{"compound": "silver (100) surface, bare before adsorption, with 0.8 × 10¹⁴ O atoms/cm² adsorbed", "system": "A = 1.33 nm² per surface cell", "method": "r2SCAN+rVV10", "remark": "from a provisional projection", "⟨ICOHP⟩ of O–Ag bonds, added O bound to 4 Ag [eV]": -1.33, "mean ICOBI per O–Ag bond, added O with 4 Ag neighbors": 0.21}